Computed values

gaseous Y(NHMe)3, name: tris(methylamido)yttrium by ωB97M-V without VV10//ωB97X-D3(BJ) (remark: not checked against measurements) => mean static electronic polarizability 16.2 Å³
encounter complex of VCl4 and CH3CH(CH3)OH in the gas-phase protolysis yielding V(CH3CH(CH3)O)Cl3 and HCl, doublet by r2SCAN-D4//ωB97X-D3(BJ) (remark: not checked against measurements) => enthalpy at 298 K relative to the separated reactants -51.0 kJ/mol
a-In-Ga-O (cation ratio In:Ga = 1:5), O atom (bonded to 3 Ga; 2.81 Å from the defect) at an O vacancy holding one H (charge +1; as H on metal; the missing O was bonded to 3 Ga; nearest metals Ga at 1.5 Å, Ga at 1.9 Å, Ga at 3.4 Å, Ga at 3.6 Å and Ga at 3.6 Å) by r2SCAN (remark: such values missed their lab check; a learned potential made the glass; includes a lasting rearrangement of the glass) => quadrupole coupling C_Q of ¹⁷O 6.11 MHz, field-gradient asymmetry η 0.05
ZrO2(-111) (monoclinic, clean surface), surface Zr atom (bonded to 6 O, and to Cl of the adsorbate; 1.3 Å below the adsorbate-free surface's top heavy atom; one of 2 alike) beside intact adsorbed BCl3, coverage 0.75 per nm² by HSE06 ΔSCF on r2SCAN+rVV10 geometries (remark: its lab check passed, but had no case like this; its calibration, in a metal, may not carry over; less sure for a transition metal in a compound) => core-level Zr 3d5/2 binding energy (from the vacuum level of the adsorbate-free surface, calibrated to one measured line) 186.85 eV
one W adatom on the Cu(100) surface biaxially compressed by 3% by PBEsol (remark: not checked against measurements; the adatom is metastable, as it's lower once it enters or rearranges the surface; functionals disagree on its spin) => hopping diffusion barrier in the easiest direction 0.756 eV, barrier for exchange with a surface atom 0.634 eV
gas-phase reaction TaCpCl4 → TaCl4 + Cp by PBE0-D3(BJ) (remark: not checked against measurements) => reaction entropy at 298 K and 1 bar 208 J/(mol K)
oxygen in-diffusion at Ru(10-10), the most weakly bound atom of an adsorbed layer of 14.4 O atoms/nm² (10 per cell), with the others left on the surface, from its most stable site on the surface to that up to 2.15 Å deep by RPBE + harmonic transition-state theory on rescaled rev-vdW-DF2 geometries and vibrations (remark: not checked against measurements; metastable, as a structure with a displaced host atom lies lower) => log10 of the rate constant in s⁻¹ (200 °C) 4.6, log10 of the rate constant in s⁻¹ (300 °C) 6.1, log10 of the rate constant in s⁻¹ (400 °C) 7.1
α-Al2O3 [R-3c], Zn on Al's site next to Zr on Al's site, in its lowest form at each charge by HSE06 (remark: not checked against measurements) => relaxation volume (charge 0) 16.0 Å³, slope of the formation energy with tensile biaxial strain in the (001) plane (charge 0) -457 meV/%, slope of the formation energy with tensile strain under uniaxial stress along [100] (charge 0) -160 meV/%
gallium arsenide GaAs, tellurium-on-arsenic substitution adjacent to a beryllium-on-gallium substitution, charge 0, C3v symmetry, local vibrational mode: the highest of 2, 2-fold degenerate by RPBE at r2SCAN's lattice => harmonic wavenumber (64-site cell, one k-point) 525 cm-1
a-In-Zn-O (cation ratio In:Zn = 2:1), O atom (bonded to 3 In and 1 Zn; 3.35 Å from the defect) at an O vacancy (charge +2; the missing O was bonded to 2 In and 1 Zn; nearest metals In at 2.4 Å, Zn at 2.6 Å, In at 2.8 Å, In at 3.0 Å and In at 3.1 Å) by HSE06 on r2SCAN geometries (remark: such values missed their lab check; a learned potential made the glass; the sign means little, as η is near 1) => quadrupole coupling C_Q of ¹⁷O 3.61 MHz
a-Si4O5N2, reaction Si-O + H2 → Si-H + H-O of one molecule with one Si-O bond, at one 1.65 Å bond picked as typical, with the attacked Si bonded to 2 O and 2 N, and the leaving O to 2 Si at an angle of 139° to the bond by transition-state theory on r2SCAN+rVV10 (remark: not checked against measurements; a learned potential made the glass; may be several orders of magnitude too high; the highest of 2 saddles; no tunnelling or back reaction) => log10 of the rate constant in s⁻¹ (once the molecule is beside the bond, 25 °C) -30.6, log10 of the rate per bond in s⁻¹ (in equilibrium with the gas at 1 bar, 25 °C) -39.7
bare Co(0001) slab, surface Co atom (bonded to H and 9 Co; level with the adsorbate-free surface's top heavy atom; one of 3 alike) beside the adsorbed product of the step SiHMe3 → SiMe3* + H*, coverage 1.19 per nm² by PBEsol ΔSCF on r2SCAN+rVV10 geometries (remark: its lab check passed, but had no case like this; the product may have lower forms; about the mean of a spin-split line) => core-level Co 2p3/2 binding-energy shift (relative to the substrate's own line) -0.13 eV
otherwise hydrogen-terminated Ge(001) 2x1 surface, reaction BCl2* + H* → BCl* + HCl(g) (elimination from an adsorbed fragment; the group's Cl leaves with the other site's H, and its B atom bonds to that site) at neighbouring atoms of two dimers in one row (Ge-BCl2 and Ge-H), 2.56 nm² cell by r2SCAN+rVV10 (remark: not checked against measurements; a higher saddle may lie on the way) => activation barrier 2.62 eV, reverse barrier (from the adsorbed products) 0.59 eV
H3O⁺ attack on SiH2F-SiH3 (a molecular model of silicon) in water with hydrolysis of the Si–Si bond, 3 further explicit waters, etchant at 1 mol/L, associative path by PBE0-D3(BJ)/SMD//B3LYP-D4 (remark: this method missed its lab check; probably too high, as the hydronium must stay beside the bond) => Gibbs energy barrier at 25 °C (largest rise from the reactants or any minimum reached first) 149.4 kJ/mol, log10 of the Eyring rate per bond in s⁻¹ (25 °C, 1 mol/L of etchant) -13.4
dissociation of adsorbed N2H4 into 2 adsorbed NH2 on Mo(110) with 2.9 preadsorbed (CH3)3CN per nm², 1.75 nm² cell by harmonic transition-state theory on RPBE//rev-vdW-DF2 (remark: any barrier to entering the layer is left out) => log10 of the reaction probability per collision from the gas (300 °C, if the layer doesn't block it) -7.9
amorphous InGaZnO_x (In/Ga/Zn molar ratio 2/3/1), O atom (neighbours Ga at 1.84 Å (which has 4 O), Ga at 1.91 Å (5 O), In at 2.22 Å (5 O); 2.49 Å from the defect) at an O vacancy (charge 0; the missing O was bonded to 1 In and 2 Ga; nearest metals Ga at 1.5 Å, In at 1.9 Å, Ga at 2.4 Å, Ga at 3.3 Å and Ga at 3.7 Å) by LAK on r2SCAN geometries (remark: such values missed their lab check; a learned potential made the glass) => quadrupole coupling C_Q of ¹⁷O 4.98 MHz, field-gradient asymmetry η 0.02
(100)-oriented orthorhombic Hf0.5Zr0.5O2 on amorphous SiO2, Si atom (bonded to 3 O at 1.63 to 1.70 Å and 1 Al at 2.53 Å; bonded to the added Al; at the interface) at an O vacancy with 2 Al in place of Hf and Zr beside it (charge -2; 1.0 Å into the orthorhombic Hf0.5Zr0.5O2 from the interface) in a stack by HSE06 ΔSCF (remark: atoms' shifts narrowly missed their lab check; one small model of the interface; the alloy is an ordered stand-in; the frozen core made Si's shifts 12% too large in test molecules) => core-level Si 2p binding-energy shift (relative to the mean line inside the amorphous SiO2 without the defect) -2.09 eV
rutile GeO2 [No. 136], germanium vacancy adjacent to an antimony-on-germanium substitution, charge -2, spin 1/2, about C1 symmetry, nucleus: O with 2 Ge at 1.91 Å, with the most spin by DD-PBE0 on HSE06 geometries => isotropic ¹⁷O hyperfine coupling a -56.6 MHz, axial ¹⁷O hyperfine coupling b (A∥ = a + 2b) -133 MHz, net spin on the atom (in its Voronoi cell) 0.880 electrons
reaction Hf(CH3O)(MeCp)2(CH2)* → Hf(CH3O)(MeCp)2* + CH2* on Hf/N-terminated HfN(100) by optB88-vdW//rev-vdW-DF2 (remark: this method puts whole depositions too far uphill) => reaction energy (each species adsorbed separately) 0.51 eV
As dangling bond with one As, one Ga and one In back-bond near the Al2O3/As-terminated In0.5Ga0.5As(001) interface, 1.4 Å into the In0.5Ga0.5As from interface 2, the lower As-terminated (001) face of In0.5Ga0.5As against Al2O3, total charge 0, reaction: among the atoms of As• + H2S, a step that forms As-S by r2SCAN+rVV10 (remark: one path at one site in one model; a more direct path may be much lower; a doubtful saddle; no saddle lies above both ends; not checked against measurements) => reverse barrier 0.31 eV
amorphous InGaZnO_x (In/Ga/Zn molar ratio 3/2/1), O atom (bonded to 1 In and 2 Ga at 1.85 to 2.17 Å), defect-free, quenched sample 7 by HSE06 on r2SCAN geometries (remark: such values missed their lab check; a learned potential made the glass) => quadrupole coupling C_Q of ¹⁷O 5.57 MHz
zinc telluride ZnTe [No. 216], interstitial Na at the Zn core of the 30° Shockley partial, Burgers vector 1/6⟨112⟩, line along ⟨110⟩, glide plane (111), core structure: glide set, unreconstructed, one defect per 17.3 Å of line by r2SCAN (remark: this method missed its lab check in Si; the core shifts or is rebuilt, so it depends on the defects' spacing; includes the potential of a charged line, which depends on the cell) => binding energy to the dislocation (positive if they attract, Fermi level at mid-gap, charge -1 at the core and +1 in the bulk) 0.39 eV, binding energy to the dislocation (positive if they attract, charge +1) -0.07 eV
the reaction Ni(CH2CHCH2)(Cp)* → Ni(Cp)* + CH2CHCH2* on Ni/Si-terminated NiSi(111) precovered with 7.8 Ni per nm², 1.16 nm² cell by r2SCAN+rVV10//rev-vdW-DF2 (remark: the same calculation in rev-vdW-DF2 missed its lab check on clean surfaces' barriers; the barrier may be far too high, as the top wasn't joined to the reactant; a lower path, on which other bonds change too, may exist; no saddle, as the path falls straight to the products) => energy of the proposed path's top relative to the gas-phase reactant -3.79 eV
oxygen interstitial close to the amorphous Al2O3/amorphous InGaZn4O7 interface, 6.4 Å into the amorphous InGaZn4O7 from interface 2, bonded to 3 In at charge 0, bonded to 3 In at charge -2, Fermi level at the VBM of amorphous InGaZn4O7, against O2 molecules by HSE06 (remark: one site in one model; includes a wider rearrangement of the stack; not converged with the cell's size; its depth differs with its charge; not checked against measurements) => formation energy (charge -2) 4.61 eV